Calculated properties

At the r2SCAN+rVV10//rev-vdW-DF2 level, CH3C(CH2)(CH3)N(ads) → CH3C(CH2)CH3(ads) + N(ads) on the Mo(111) surface (remark: the same calculation in rev-vdW-DF2 missed its lab check) shows an activation barrier from the adsorbed reactant of 0.48 eV. At the r2SCAN+rVV10//rev-vdW-DF2 level, the dissociation of adsorbed SiClN(CH3)2 into adsorbed N(CH3)2 and SiCl on the Si-terminated (112) surface of tetragonal MoSi2 (remark: the same calculation in rev-vdW-DF2 missed its lab check) shows an activation barrier from the adsorbed reactant of 0.22 eV. According to r2SCAN+rVV10//rev-vdW-DF2, CCHCHCHCC* → CCHCHCHC* + C* on Ir(111) (remark: the same calculation in rev-vdW-DF2 missed its lab check) has an activation barrier from the adsorbed reactant of 0.92 eV. According to rev-vdW-DF2, the reaction Mo(HN(CH3)2)(N(CH3)2)2N* → Mo(N(CH3)2)2N* + HN(CH3)2* on Mo/N-terminated β-Mo2N(001) (remark: this method missed its lab check; only an estimate, as no saddle converged) has an activation barrier from the adsorbed reactant of 1.38 eV.